With PBEsol, we obtain for Si: silicon with 1 As, 1 F and 2 H added, and 2 Si removed, structure e17a4b an energy from the start of -1.22 eV.

With PBEsol, we obtain for HfO2: monoclinic HfO2 with 2 N and 1 Si added, and 1 Hf and 1 O removed, structure ef8a0e an energy from the start of -0.37 eV.

With r2SCAN, we obtain for MoS2 monolayer with 2 S removed and 2 O and 2 H added (configuration 127107) an energy from the start of -3.55 eV.